DFT results

GGA-PBEsol gives YAl3N4 (space group P3m1) a calculated width of the largest electronic gap close to EF of 2.231 eV and a calculated highest occupied to lowest unoccupied eigenvalue gap of 2.231 eV.
vdW-DF2 predicts that a neutral Cd vacancy in CdZnO2 (space group P3m1) (36-atom cell) has a calculated width of the largest electronic gap close to EF of 0.249 eV and a calculated highest occupied to lowest unoccupied eigenvalue gap of 0.000 eV.
GGA-PBEsol predicts that Ge2SiN4 (space group Pm) has a calculated width of the largest electronic gap close to EF of 2.845 eV and a calculated highest occupied to lowest unoccupied eigenvalue gap of 2.845 eV.
GGA-PBEsol gives GaAlB2N4 (space group Amm2) a calculated width of the largest electronic gap close to EF of 2.986 eV and a calculated highest occupied to lowest unoccupied eigenvalue gap of 2.986 eV.
PBE0 gives α-quartz SiO2 (space group P3121) a calculated width of the largest electronic gap close to EF of 8.424 eV and a calculated highest occupied to lowest unoccupied eigenvalue gap of 8.424 eV. In the lab, it shows a band gap of 9.0 eV (quartz, approximate).
GGA-PBEsol gives a substitutional Si impurity at the Ga site (Si_Ga) (site 3 of 3) in InGa5N6 (space group R3) (site fraction 1/10) a calculated width of the largest electronic gap close to EF of 1.306 eV and a calculated highest occupied to lowest unoccupied eigenvalue gap of 0.000 eV.
HSEsol gives ordered Ge0.5Si0.5O2 (space group Cmmm) a calculated width of the largest electronic gap close to EF of 4.902 eV and a calculated highest occupied to lowest unoccupied eigenvalue gap of 4.902 eV.
GGA-PBE predicts that Ge substituting for Ga (next to 1 Ga, 1 S and 2 Te) in a sheet of Ga4Te2SeS (25% Ge) has a calculated width of the largest electronic gap close to EF of 0.362 eV and a calculated highest occupied to lowest unoccupied eigenvalue gap of 0.000 eV.
mBJ predicts that In5AlN6 (space group P3m1) has a calculated width of the largest electronic gap close to EF of 1.062 eV and a calculated highest occupied to lowest unoccupied eigenvalue gap of 1.062 eV.
HSE predicts that LuScTa2O8 (space group P2) has a calculated width of the largest electronic gap close to EF of 5.774 eV and a calculated highest occupied to lowest unoccupied eigenvalue gap of 5.774 eV.
HSE06@PBE gives a neutral S-on-Se antisite defect (S_Se) in HfSSe (space group P3m1) (biaxially strained by +1% in the (0001) plane, cell of 27 atoms) a calculated width of the largest electronic gap close to EF of 1.577 eV and a calculated highest occupied to lowest unoccupied eigenvalue gap of 1.577 eV.
HSE06@PBE gives Y2H6P3F3 (space group P321) a calculated width of the largest electronic gap close to EF of 4.212 eV and a calculated highest occupied to lowest unoccupied eigenvalue gap of 4.212 eV.
HSE06@PBE gives a neutral missing F atom (v_F) in α-CaF2 (supercell size: 24 atoms) a calculated width of the largest electronic gap close to EF of 6.884 eV, a calculated highest occupied to lowest unoccupied eigenvalue gap of 1.413 eV, a net μ_spin per cell of 1 Bohr magnetons and a largest local spin magnetic moment μ_spin of 0.029 Bohr magnetons. Experimentally, undoped CaF2 (Fm-3m) has a band gap of 12.0 eV (approximate value).
HSEsol predicts that a substitutional vanadium impurity at the Ti site in SnTiS4 (space group P-3m1) (site fraction 1/4) (remark: doubtful) has a calculated width of the largest electronic gap close to EF of 0.535 eV and a net μ_spin per cell of 1.017 Bohr magnetons.
HSE gives a substitutional In impurity at the Mg site (In_Mg) (site 2 of 3) in MgSnO2 (space group Pm) (site fraction 1/6) (remark: doubtful) a calculated width of the largest electronic gap close to EF of 0.645 eV.
GGA-PBEsol gives a substitutional Pb impurity at the Al site (Pb_Al) (site 3 of 3) in ordered Ga0.25Al0.75As (space group R3m) (site fraction 1/12) (remark: doubtful) a calculated width of the largest electronic gap close to EF of 0.366 eV. In the lab, undoped Ga0.25Al0.75As (alloy, F-43m) shows a band gap of 2.0 eV (300 K, indirect, Schottky barrier photoresponse).